Simulation summary

Within GGA-PBEsol, the neutral hafnium vacancy (VHf) (15-fold site) in Hf₅Ga₃ (space group P6₃/mcm, #193) (32-atom cell, Ga-rich growth conditions) is found to have a formation energy of 2.9 eV.
A neutral W-on-Te antisite (site 1 of 4) in WMoSeSTe2 (space group P3m1) (36-atom cell, from the pure elements) was studied in rev-vdW-DF2, where its formation energy equals 4.4 eV.
The neutral cobalt vacancy (VCo) in thiospinel ZnCo₂S₄ (supercell size: 28 atoms, reference: pure elements) was studied in MACE-MPA-0 (machine-learned potential), where its formation energy equals 2.9 eV.
A neutral Se vacancy (next to 3 W) in HfWS2Se2 (space group P3m1) (24-atom cell, from the pure elements) was studied in rVV10, where its formation energy equals 3.5 eV.
The neutral aluminum vacancy (VAl) in ordered AlSb₀.₂₅As₀.₇₅ (space group P4̄2m, #111) ((001) biaxial strain ε = +1.5%, 64-atom cell, relative to the pure elements) was studied in GGA-PBEsol, where its formation energy equals 3.3 eV.
A neutral In vacancy (site 4 of 5) in In5PAs3Sb (space group Cm) (30-atom cell, from the pure elements) was studied in MACE-MPA-0 (machine-learned potential), where its formation energy equals 1.6 eV.
A neutral O vacancy (next to 2 Cd and 4 Mg) in Mg2Cd3O5 (space group C2/m) (30-atom cell, from the pure elements) was studied in LDA (remark: doubtful: it includes the strain energy of another functional's geometry), where its formation energy equals 4.5 eV.
Within PET-OMAD-S (machine-learned potential), neutral gallium on the indium site (GaIn) in In₂GaAlO₆ (space group P6̄m2, #187) (supercell size: 30 atoms, reference: pure elements) is found to have a formation energy of -0.4 eV.
The neutral sulfur vacancy (VS) (site 2 of 4) in ordered W₀.₅Mo₀.₅S₂ (space group Pm, #6) (supercell size: 36 atoms, reference: pure elements) was studied in r2SCAN+D3(BJ), where its formation energy equals 3.3 eV.
Within r²SCAN, a neutral Zn vacancy in Y2PtZn (space group P4/mmm) (32-atom cell, from the pure elements) (remark: doubtful: it includes the strain energy of another functional's geometry) is found to have a formation energy of 1.2 eV.
Within MACE-MPA-0 (machine-learned potential), a neutral As-on-In antisite (next to 2 As and 2 Sb) in In2AlGaAs3Sb (space group Pm) (32-atom cell, from the pure elements) is found to have a formation energy of 1.0 eV.
Within PET-OMat-S (machine-learned potential), the neutral silicon vacancy (VSi) (site 3 of 3) in HfZrCu₂Si₄ (space group P4mm, #99) (supercell size: 32 atoms, reference: pure elements) is found to have a formation energy of 2.0 eV.
Neutral copper at an interstitial site (Cuᵢ) in Na₂O (space group Fm3̄m, #225) (48-atom cell, O-rich growth conditions) was studied in GGA-PBE, where its formation energy equals 3.1 eV.
Within GGA-PBE, a neutral In vacancy in InGaN2 (space group P3m1) (36-atom cell, from the pure elements) (remark: doubtful: it includes the strain energy of another functional's geometry) is found to have a formation energy of 5.7 eV.
Within GGA-PBEsol, the neutral nitrogen vacancy (VN) in θ-TaN (36-atom cell, Ta-rich growth conditions) is found to have a formation energy of 2.5 eV.
The neutral gallium vacancy (VGa) (next to 2 As and 2 P) in Ga₃As₂P (space group I4̄m2, #119) (supercell size: 30 atoms, reference: pure elements) was studied in r²SCAN, where its formation energy equals 4.2 eV.
Within SevenNet-0 (machine-learned potential), neutral fluorine at an interstitial site (Fᵢ) in TaNbO₅ (space group Pmm2, #25) (supercell size: 28 atoms, reference: pure elements) is found to have a formation energy of -1.4 eV.
The neutral aluminum vacancy (VAl) (10-fold site) in RuCuAl₄ (space group R3̄m, #166) (supercell size: 24 atoms, reference: pure elements) was studied in GGA-PBEsol, where its formation energy equals 2.6 eV.
The neutral nickel vacancy (VNi) in Ni₂B (space group I4/mcm, #140) (24-atom cell, Ni-rich growth conditions) was studied in r²SCAN (remark: doubtful: it includes the strain energy of another functional's geometry), where its formation energy equals 1.7 eV.
The neutral lanthanum vacancy (VLa) (15-fold site) in La₅Sn₃ (space group P6₃/mcm, #193) (32-atom cell, La-rich growth conditions) was studied in MACE-MPA-0 (machine-learned potential), where its formation energy equals 2.1 eV.
Within WC, neutral silicon on the tantalum site (SiTa) (site 2 of 2) in Ta₃NbSi₄C₈ (space group I4̄m2, #119) (supercell size: 32 atoms, reference: pure elements) (remark: doubtful: it includes the strain energy of another functional's geometry) is found to have a formation energy of -0.8 eV.
The neutral indium vacancy (VIn) in YScInN₃ (space group P3m1, #156) (supercell size: 24 atoms, reference: pure elements) was studied in MS2 (remark: doubtful: it includes the strain energy of another functional's geometry), where its formation energy equals 5.6 eV.
Neutral sulfur on the selenium site (SSe) in Mo₂SSeTe₂ (space group P3m1, #156) (supercell size: 24 atoms, reference: pure elements) was studied in rev-vdW-DF2, where its formation energy equals -0.5 eV.
Neutral zinc on the sulfur site (ZnS) in Zn₄SSeTe₂ (space group Cm, #8) (supercell size: 32 atoms, reference: pure elements) was studied in SevenNet-l3i5 (machine-learned potential), where its formation energy equals 2.8 eV.